GGA-PBEsol gives the neutral point defect V_Co (site 1 of 2) in orthorhombic NiCo3Si8 (space group Cmmm) (periodic cell with 24 atoms) an average outward breathing displacement of the defect's nearest neighbours of -0.030 Å and a displacement d_max of the most displaced host atom of 0.072 Å.

GGA-PBEsol predicts that the neutral point defect Ti_Nb in monoclinic MoNbTiSi6 (space group P2) (periodic cell with 36 atoms) has an average outward breathing displacement of the defect's nearest neighbours of -0.022 Å and a displacement d_max of the most displaced host atom of 0.034 Å.

PBE+D3(BJ) predicts that a neutral Se vacancy (3-fold site) in Sb2Se3 (space group Pnma) (40-atom cell) has an average outward breathing displacement of the defect's nearest neighbours of -0.226 Å and a displacement d_max of the most displaced host atom of 0.638 Å.

GGA-PBEsol predicts that the neutral point defect Cu_Sb in tetragonal MnCuSb (space group I-4m2) (periodic cell with 24 atoms) has an average outward breathing displacement of the defect's nearest neighbours of -0.051 Å and a displacement d_max of the most displaced host atom of 0.114 Å.

GGA-PBE gives the neutral point defect V_W in orthorhombic Mo2WGe6 (space group C222) (periodic cell with 36 atoms) an average outward breathing displacement of the defect's nearest neighbours of -0.064 Å and a displacement d_max of the most displaced host atom of 0.118 Å.

GGA-PBE gives the neutral point defect V_Si in silicon (periodic cell with 32 atoms) an average outward breathing displacement of the defect's nearest neighbours of -0.105 Å and a displacement d_max of the most displaced host atom of 0.105 Å.

r2SCAN+D3(BJ) gives the neutral point defect V_Be in alpha-beryllium chloride (space group Ibam) (periodic cell with 30 atoms) an average outward breathing displacement of the defect's nearest neighbours of -0.072 Å and a displacement d_max of the most displaced host atom of 0.223 Å.

GGA-PBEsol gives the neutral point defect V_O (site 1 of 3) in orthorhombic ordered Hf0.25Ti0.75O2 (space group Immm) (periodic cell with 36 atoms) an average outward breathing displacement of the defect's nearest neighbours of 0.277 Å and a displacement d_max of the most displaced host atom of 0.320 Å.

GGA-PBE gives the neutral point defect Si_Ge in trigonal ordered Sn0.5Ge0.25Si0.25 (space group P3m1) (periodic cell with 36 atoms) an average outward breathing displacement of the defect's nearest neighbours of -0.063 Å and a displacement d_max of the most displaced host atom of 0.068 Å.

GGA-PBE gives the neutral point defect V_Ti in orthorhombic ordered Zr0.5Ti0.5N (space group Pmmn) (periodic cell with 32 atoms) an average outward breathing displacement of the defect's nearest neighbours of 0.074 Å and a displacement d_max of the most displaced host atom of 0.100 Å.

GGA-PBEsol gives the neutral point defect V_Ti in trigonal TiZrHfN3 (space group P3m1) (periodic cell with 24 atoms) an average outward breathing displacement of the defect's nearest neighbours of 0.091 Å and a displacement d_max of the most displaced host atom of 0.094 Å.

r²SCAN gives a neutral N vacancy (site 1 of 4) in Sc2InAlN4 (space group Pmm2) (32-atom cell) an average outward breathing displacement of the defect's nearest neighbours of 0.022 Å and a displacement d_max of the most displaced host atom of 0.368 Å.

PBE+D3(BJ) gives the neutral point defect V_W (site 3 of 3) in orthorhombic ordered W0.75Mo0.25Se2 (space group Pmm2) (periodic cell with 24 atoms) an average outward breathing displacement of the defect's nearest neighbours of -0.068 Å and a displacement d_max of the most displaced host atom of 0.083 Å.

GGA-PBEsol gives the neutral point defect V_Te (site 1 of 3) in monoclinic ordered ZnSe0.5Te0.5 (space group Pm) (periodic cell with 24 atoms) an average outward breathing displacement of the defect's nearest neighbours of -0.319 Å and a displacement d_max of the most displaced host atom of 0.762 Å.

r²SCAN gives the neutral point defect Mo_W in hexagonal MoW2C3 (space group P-6m2) (periodic cell with 24 atoms) an average outward breathing displacement of the defect's nearest neighbours of 0.004 Å and a displacement d_max of the most displaced host atom of 0.005 Å.

GGA-PBEsol gives the neutral point defect V_O (site 1 of 3) in orthorhombic calcium sulfate (space group Pmn21) (periodic cell with 24 atoms) an average outward breathing displacement of the defect's nearest neighbours of -0.187 Å and a displacement d_max of the most displaced host atom of 0.310 Å.

r²SCAN gives a neutral Sb vacancy in NaSb2 (space group Fd-3m) (48-atom cell) (remark: doubtful: the cell's symmetry or starting geometry may have kept it from a lower structure) an average outward breathing displacement of the defect's nearest neighbours of -0.038 Å and a displacement d_max of the most displaced host atom of 0.072 Å.

GGA-PBE predicts that the neutral point defect V_Ir in tetragonal IrAl2 (space group P4/mmm) (periodic cell with 24 atoms) has an average outward breathing displacement of the defect's nearest neighbours of -0.028 Å and a displacement d_max of the most displaced host atom of 0.094 Å.

GGA-PBEsol predicts that the neutral point defect V_O (next to 2 Ta) in trigonal barium nickel tantalate (space group P-3m1) (periodic cell with 30 atoms) has an average outward breathing displacement of the defect's nearest neighbours of 0.044 Å and a displacement d_max of the most displaced host atom of 0.097 Å.

GGA-PBEsol gives the neutral point defect V_Si in inverse Heusler RuMn2Si (periodic cell with 32 atoms) (remark: doubtful) an average outward breathing displacement of the defect's nearest neighbours of -0.025 Å and a displacement d_max of the most displaced host atom of 0.041 Å.

PBE+D3(BJ) gives the neutral point defect Se_S in trigonal ordered PtS0.5Se1.5 (space group P3m1) (periodic cell with 24 atoms) an average outward breathing displacement of the defect's nearest neighbours of 0.037 Å and a displacement d_max of the most displaced host atom of 0.085 Å.

GGA-PBEsol gives the neutral point defect V_Sc in rhombohedral Ga2InScO6 (space group R3) (periodic cell with 40 atoms) an average outward breathing displacement of the defect's nearest neighbours of 0.148 Å and a displacement d_max of the most displaced host atom of 0.209 Å.

GGA-PBE gives the neutral point defect Zn_In in tetragonal InZnAg6 (space group P4/mmm) (periodic cell with 32 atoms) an average outward breathing displacement of the defect's nearest neighbours of -0.050 Å and a displacement d_max of the most displaced host atom of 0.068 Å.

PBE+D3(BJ) gives the neutral point defect V_Zr in trigonal ordered Zr0.5Ti0.5S2 (space group P-3m1) (24-atom supercell at +1% (0001) epitaxial strain) an average outward breathing displacement of the defect's nearest neighbours of -0.039 Å and a displacement d_max of the most displaced host atom of 0.045 Å.

r²SCAN predicts that a neutral S-on-Sn antisite (next to 3 S and 3 Se) in Sn4S5Se3 (space group R3m) (24-atom cell) has an average outward breathing displacement of the defect's nearest neighbours of -0.102 Å and a displacement d_max of the most displaced host atom of 0.125 Å.

r²SCAN gives the neutral point defect Si_Nb in trigonal NbSi3C4 (space group P3m1) (periodic cell with 32 atoms) an average outward breathing displacement of the defect's nearest neighbours of -0.167 Å and a displacement d_max of the most displaced host atom of 0.210 Å.

GGA-PBE gives the neutral point defect V_Si (next to 6 As, 3 Co and 1 Ni) in rhombohedral NiCoSi2As2 (space group R3m) (periodic cell with 24 atoms) an average outward breathing displacement of the defect's nearest neighbours of -0.005 Å and a displacement d_max of the most displaced host atom of 0.137 Å.

GGA-PBE predicts that the neutral point defect C_Ge in monoclinic ordered Si1.5Ge0.5C (space group C2) (periodic cell with 36 atoms) has an average outward breathing displacement of the defect's nearest neighbours of -0.314 Å and a displacement d_max of the most displaced host atom of 0.365 Å.

GGA-PBE predicts that a neutral Mg-on-Zn antisite (site 2 of 4) in MgZnO2 (space group P3m1) (48-atom cell) has an average outward breathing displacement of the defect's nearest neighbours of -0.019 Å and a displacement d_max of the most displaced host atom of 0.019 Å.

r²SCAN gives the neutral point defect V_Si in rhombohedral ordered Sn0.25Ge0.625Si0.125 (space group R3m) (periodic cell with 32 atoms) an average outward breathing displacement of the defect's nearest neighbours of -0.470 Å and a displacement d_max of the most displaced host atom of 1.874 Å.

GGA-PBEsol predicts that the neutral point defect V_P (site 1 of 2) in monoclinic Ni4ZrSrP4 (space group C2/m) (periodic cell with 30 atoms) has an average outward breathing displacement of the defect's nearest neighbours of 0.100 Å and a displacement d_max of the most displaced host atom of 0.366 Å.

GGA-PBEsol gives a neutral Yb vacancy in Yb (space group Fm-3m) (27-atom cell) an average outward breathing displacement of the defect's nearest neighbours of -0.017 Å and a displacement d_max of the most displaced host atom of 0.017 Å.